Calculations on the gas-phase proton-transfer reaction Mo(OH)3Cl2 + H2O → Mo(OH)4Cl + HCl with ωB97M-V//ωB97X-D3(BJ) yield an Eckart-barrier tunneling enhancement factor at the highest saddle point at 100 °C of 1.1, an Eckart-barrier tunneling enhancement factor at the highest saddle point at 200 °C of 1.1, an Eckart-barrier tunneling enhancement factor at the highest saddle point at 300 °C of 1 and an Eckart-barrier tunneling enhancement factor at the highest saddle point at 400 °C of 1.

With ωB97M-V//ωB97X-D3(BJ), we obtain for the gas-phase oxidative addition Ir(EtCp)(CO) + CH3OH → IrH(CH3O)(EtCp)(CO) an Eckart κ(T) at T = 100 °C for the highest TS of the reaction on the singlet surface of 1, an Eckart κ(T) at T = 200 °C for the highest TS of the reaction on the singlet surface of 1, an Eckart κ(T) at T = 300 °C for the highest TS of the reaction on the singlet surface of 1 and an Eckart κ(T) at T = 400 °C for the highest TS of the reaction on the singlet surface of 1.

With ωB97M-V//ωB97X-D3(BJ), we obtain for gas-phase ligand exchange between Mo(CH2CHCH2)4 and AlH3 to form MoH(CH2CHCH2)3 and AlH2(CH2CHCH2) an Eckart-barrier tunneling enhancement factor at the highest saddle point at 100 °C of 1, an Eckart-barrier tunneling enhancement factor at the highest saddle point at 200 °C of 1, an Eckart-barrier tunneling enhancement factor at the highest saddle point at 300 °C of 1 and an Eckart-barrier tunneling enhancement factor at the highest saddle point at 400 °C of 1.

With ωB97M-V//ωB97X-D3(BJ), we obtain for the gas-phase abstraction Co(EtCp)2 + OH → Co(cyclo[C(CHCH3)CHCHCHCH])(EtCp) + H2O an Eckart-barrier tunneling enhancement factor at the highest saddle point at 100 °C of 1, an Eckart-barrier tunneling enhancement factor at the highest saddle point at 200 °C of 1, an Eckart-barrier tunneling enhancement factor at the highest saddle point at 300 °C of 1 and an Eckart-barrier tunneling enhancement factor at the highest saddle point at 400 °C of 1.

Calculations on the gas-phase ligand exchange NbI5 + Al(C2H5)3 → Nb(C2H5)I4 + Al(C2H5)2I with ωB97M-V//ωB97X-D3(BJ) yield an Eckart-barrier tunneling enhancement factor at the highest saddle point at 100 °C of 1, an Eckart-barrier tunneling enhancement factor at the highest saddle point at 200 °C of 1, an Eckart-barrier tunneling enhancement factor at the highest saddle point at 300 °C of 1 and an Eckart-barrier tunneling enhancement factor at the highest saddle point at 400 °C of 1.

With ωB97M-V//ωB97X-D3(BJ), we obtain for the gas-phase reaction MoH2Cp2 + Si(OOH)(OSiH3)3 → MoH(OOSi(OSiH3)3)Cp2 + H2 (second reactant: a molecular model of a hydroperoxide; surface modeled: silica) (remark: another of the model's groups binds in the highest saddle, which may lie too low) an Eckart-barrier tunneling enhancement factor at the highest saddle point at 100 °C of 1.2, an Eckart-barrier tunneling enhancement factor at the highest saddle point at 200 °C of 1.1, an Eckart-barrier tunneling enhancement factor at the highest saddle point at 300 °C of 1.1 and an Eckart-barrier tunneling enhancement factor at the highest saddle point at 400 °C of 1.1.

With ωB97M-V//ωB97X-D3(BJ), we obtain for the gas-phase proton-transfer reaction Ta(NH2)2F3 + NH3 → Ta(NH2)3F2 + HF an Eckart-barrier tunneling enhancement factor at the highest saddle point at 100 °C of 1, an Eckart-barrier tunneling enhancement factor at the highest saddle point at 200 °C of 1, an Eckart-barrier tunneling enhancement factor at the highest saddle point at 300 °C of 1 and an Eckart-barrier tunneling enhancement factor at the highest saddle point at 400 °C of 1.

With ωB97M-V//ωB97X-D3(BJ), we obtain for the formation of IrH(CH2CHCH2)(CH3)(CO)3 from Ir(CH2CHCH2)(CO)3 and CH4 by gas-phase oxidative addition an Eckart-barrier tunneling enhancement factor at the highest saddle point at 100 °C of 1.9, an Eckart-barrier tunneling enhancement factor at the highest saddle point at 200 °C of 1.5, an Eckart-barrier tunneling enhancement factor at the highest saddle point at 300 °C of 1.3 and an Eckart-barrier tunneling enhancement factor at the highest saddle point at 400 °C of 1.2.

Calculations on the gas-phase proton-transfer reaction TiI4 + PH3 → Ti(PH2)I3 + HI with ωB97M-V//ωB97X-D3(BJ) yield an Eckart-barrier tunneling enhancement factor at the highest saddle point at 100 °C of 1.3, an Eckart-barrier tunneling enhancement factor at the highest saddle point at 200 °C of 1.2, an Eckart-barrier tunneling enhancement factor at the highest saddle point at 300 °C of 1.1 and an Eckart-barrier tunneling enhancement factor at the highest saddle point at 400 °C of 1.1.

With ωB97M-V//ωB97X-D3(BJ), we obtain for the gas-phase ligand exchange Mo((CH3)3CN)2Cl2 + Si2H6 → MoH((CH3)3CN)2Cl + SiH3SiH2Cl an Eckart-barrier tunneling enhancement factor at the highest saddle point at 100 °C of 1, an Eckart-barrier tunneling enhancement factor at the highest saddle point at 200 °C of 1, an Eckart-barrier tunneling enhancement factor at the highest saddle point at 300 °C of 1 and an Eckart-barrier tunneling enhancement factor at the highest saddle point at 400 °C of 1.

With ωB97M-V//ωB97X-D3(BJ), we obtain for the gas-phase oxidative addition Mo(CH2CHCH2)Cp(CO) + CH4 → MoH(CH2CHCH2)(CH3)Cp(CO) an Eckart-barrier tunneling enhancement factor at the highest saddle point at 100 °C of 1.8, an Eckart-barrier tunneling enhancement factor at the highest saddle point at 200 °C of 1.4, an Eckart-barrier tunneling enhancement factor at the highest saddle point at 300 °C of 1.3 and an Eckart-barrier tunneling enhancement factor at the highest saddle point at 400 °C of 1.2.

With ωB97M-V//ωB97X-D3(BJ), we obtain for the gas-phase proton-transfer reaction WBr3F2 + HF → WBr2F3 + HBr an Eckart-barrier tunneling enhancement factor at the highest saddle point at 100 °C of 1, an Eckart-barrier tunneling enhancement factor at the highest saddle point at 200 °C of 1, an Eckart-barrier tunneling enhancement factor at the highest saddle point at 300 °C of 1 and an Eckart-barrier tunneling enhancement factor at the highest saddle point at 400 °C of 1.

Calculations on the gas-phase protolysis Ru(CH2CHCH2)2(cod) + HCl → Ru(CH2CHCH2)(cod)Cl + CH3CHCH2 (cod: 1,5-cyclooctadiene) with ωB97M-V//ωB97X-D3(BJ) yield an Eckart-barrier tunneling enhancement factor at the highest saddle point at 100 °C of 1.9, an Eckart-barrier tunneling enhancement factor at the highest saddle point at 200 °C of 1.5, an Eckart-barrier tunneling enhancement factor at the highest saddle point at 300 °C of 1.3 and an Eckart-barrier tunneling enhancement factor at the highest saddle point at 400 °C of 1.2.

With ωB97M-V//ωB97X-D3(BJ), we obtain for the gas-phase proton-transfer reaction AlH(CH3)Cl + H2 → AlH2Cl + CH4 an Eckart-barrier tunneling enhancement factor at the highest saddle point at 100 °C of 6, an Eckart-barrier tunneling enhancement factor at the highest saddle point at 200 °C of 2.7, an Eckart-barrier tunneling enhancement factor at the highest saddle point at 300 °C of 1.9 and an Eckart-barrier tunneling enhancement factor at the highest saddle point at 400 °C of 1.6.